We ran r2SCAN on MgAl2SiO6 (space group R-3) and found that its lowest optical phonon at the zone centre (negative if imaginary) is 249.1 cm⁻¹, its mean electronic relative permittivity is 3.000, its long-wavelength refractive index (mean over directions) is 1.732 and its birefringence (extraordinary less ordinary index) is 0.001. We ran BEEF-vdW on SrGeCl6 (space group Fm-3m) and found that its lowest optical phonon at the zone centre (negative if imaginary) is -56.49 cm⁻¹. When the scandium tin telluride ScSnTe (space group P4/nmm) ((001) in-plane biaxial strain of -1%) is calculated with PBEsol, the lowest optical phonon at the zone centre (negative if imaginary) is 34.33 cm⁻¹. When Ta3W6NbMo2 (space group Immm) is calculated with HSE06, the lowest optical phonon at the zone centre (negative if imaginary) is 134.0 cm⁻¹. When pyrite-type magnesium difluoride (under 8 GPa) is calculated with r2SCAN, the lowest optical phonon at the zone centre (negative if imaginary) is 119.8 cm⁻¹, the mean lattice thermal conductivity at 300 K is 13.84 W/(m K) and the mean lattice thermal conductivity at 300 K with a single isotope of each element is 14.00 W/(m K). Measurements on MgF2 (P42/mnm) at ambient pressure find a thermal conductivity of 14.6 W/(m K) (Kodak Irtran 1). We ran PET-OMat-S (machine-learned potential) on the sodium indium gallium hydride Na2InGaH4 (space group Amm2) and found that its lowest optical phonon at the zone centre (negative if imaginary) is 46.78 cm⁻¹. When L10 VIr (space group P4/mmm) is calculated with PET-MAD-S 1.6 (machine-learned potential), the lowest optical phonon at the zone centre (negative if imaginary) is 167.9 cm⁻¹. We ran PET-OMat-S (machine-learned potential) on the Ni-Al compound NiAl7 (space group C2/m) and found that its lowest optical phonon at the zone centre (negative if imaginary) is 64.90 cm⁻¹. When Na2BiOF5 (space group I4mm) is calculated with r2SCAN, the lowest optical phonon at the zone centre (negative if imaginary) is -102.3 cm⁻¹, the mean electronic relative permittivity is 2.151 and the long-wavelength refractive index (mean over directions) is 1.467. When Ba4Hg2BiAsSb2 (space group Pm) is calculated with PBEsol, the lowest optical phonon at the zone centre (negative if imaginary) is 34.78 cm⁻¹. We ran PBEsol on the Mn-Fe-In compound Mn2FeIn (space group F-43m) (remark: not the ground state) and found that its lowest optical phonon at the zone centre (negative if imaginary) is 168.8 cm⁻¹. When BeMg3STe3 (space group R3m) is calculated with PET-OMat-S (machine-learned potential), the lowest optical phonon at the zone centre (negative if imaginary) is 58.31 cm⁻¹.